Computed values

| crystal | symmetry | functional | result |
|---|---|---|---|
| Li2CuSb | F-43m | HSE06 with spin-orbit coupling | minimum direct gap minus fundamental gap from HSE06 with spin-orbit coupling 0.92 eV; HSE06 band gap reduction due to spin-orbit coupling 0.20 eV |
| SrAgP | P63/mmc | evGW0 from PBE | minimum direct band gap (evGW0) 0.73 eV |
| Cs2Na2TiTe4 | P42/mcm | DFT (r2SCAN) | volume 43.2 Å^3/atom |
| FePdF6 | C2/c | a study of an altermagnet's splitting in HSE06 (with r2SCAN+U's k-mesh correction) | average altermagnetic splitting ⟨ΔE⟩ from HSE06 0.115 eV |
| Mg3MnO4 | Pm-3m | DFT (r2SCAN) | volume 9.7 Å^3/atom |
| Cs2CoF4 | I4/mmm | DFT (r2SCAN) | volume 24.7 Å^3/atom |
| TlPb2F5 | I4/mcm | hybrid DFT (HSE06) | theoretical Eg^dir 5.41 eV |
| BaCrF4 | I4/mcm | r2SCAN+U | theoretical Eg^dir 3.42 eV |